Simulation summary

H-terminated Si(110) (one H per top-layer Si atom), reaction Si-H* + SiMe3(NMe2) → Si-SiMe3* + HNMe2 (SiMe3(NMe2) = (dimethylamino)trimethylsilane), 10 Pa gas pressure, 1.25 nm² cell by transition-state theory on ωB97M-V//r²SCAN+rVV10 (remark: r2SCAN+rVV10 missed its lab check on sticking probabilities; a higher saddle may lie on the way; the saddle covers only part of the step) => activation energy for reaction out of the adsorbed state from the Arrhenius equation at 250 °C 1.92 eV, log10 of the first-order rate constant for reaction of the adsorbed species, in s⁻¹, at 250 °C -8.4, log10 of the reverse rate constant in s⁻¹ at 250 °C -2.3, lg of the reactive collision probability at the surface at 250 °C -21.1
Cu2O(100) with 5.6 bridging OH per nm² (a model of copper's native oxide), reaction O-H* + Ru(PhEt)(Et-chd) → O-Ru(PhEt)(Et-chd·H)* (Ru(PhEt)(Et-chd) = (1-ethyl-1,4-cyclohexadiene)(ethylbenzene)ruthenium), 1.43 nm² cell, gas at 10 Pa by transition-state theory on HSE06-D3(BJ)//r²SCAN+rVV10 (remark: r2SCAN+rVV10 missed its lab check on sticking probabilities; a lower path may exist; crowded by its periodic images) => activation energy for reaction out of the adsorbed state from the Arrhenius equation at 250 °C 2.01 eV, log10 of the first-order rate constant for reaction of the adsorbed species, in s⁻¹, at 250 °C -6.8, log10 of the site-normalized forward reaction rate in s⁻¹ at 250 °C, treating the reaction as irreversible -9.4
hydroxylated m-ZrO2(-111) surface (4.5 bridging OH/nm²), reaction Ru(tmm)(CO)3 → Ru(tmm)(CO)2* + CO (Ru(tmm)(CO)3 = tricarbonyl(trimethylenemethane)ruthenium) at a full inhibitor layer of 3-hexyne (bound by hexyne + H* → C6H11*; 3.0 per nm²), 10 Pa gas pressure, 1.33 nm² cell by transition-state theory on ωB97M-V//r²SCAN+rVV10 (remark: not checked against measurements; from a constrained structure, not a true saddle; with estimated vibrations) => activation energy for reaction out of the adsorbed state from the Arrhenius equation at 250 °C 4.25 eV, log10 of the first-order rate constant for reaction of the adsorbed species, in s⁻¹, at 250 °C -28.1, lg of the reactive collision probability at the surface at 250 °C -41.7
methylated amorphous SiO2 (a model of SiOCH), with 2.8 Si-CH3 and 1.4 OH per nm², carrying the product of O-H* + Ru(cymene)(chd) → O-Ru(cymene)(chd·H)*, reaction Ru(cymene)(chd·H)* + H2 → RuH(cymene)* + chd·H2, 10 Pa gas pressure, 1.45 nm² cell by transition-state theory on r²SCAN+rVV10 (remark: not checked against measurements; a higher saddle may lie on the way; a lower path may exist; one patch of a glass that a learned potential made; the slab may have a lower form) => activation energy for reaction out of the adsorbed state from the Arrhenius equation at 250 °C 0.69 eV, log10 of the prefactor of the reaction from the adsorbed state in s⁻¹ at 250 °C 11.6, log10 of the first-order rate constant for reaction of the adsorbed species, in s⁻¹, at 250 °C 4.9, log10 of the reverse rate constant in s⁻¹ at 250 °C 7.5, lg of the reactive collision probability at the surface at 250 °C -8.1